* 1L-LaOBr/1L-PtS₂: r2SCAN+rVV10 with HSE06 band edges (remark: this method failed a lab check: barrier for holes) valence-band edge of the bottom layer above that of the top layer 1.04 eV
* 1L-MoTeSe/1L-MgAl₂Se₄: r2SCAN+rVV10 with HSE06 band edges (remark: this method failed a lab check: barrier for holes) valence-band edge of the bottom layer above that of the top layer 0.357 eV
* BN on ZrSSe: r2SCAN+rVV10 with HSE06 band edges (remark: this method failed a lab check: barrier for holes) valence-band edge of the bottom layer above that of the top layer 0.371 eV
* 1L-LaOBr/1L-BiI₃: r2SCAN+rVV10 with HSE06 band edges (remark: this method failed a lab check: barrier for holes) valence-band edge of the bottom layer above that of the top layer 1.10 eV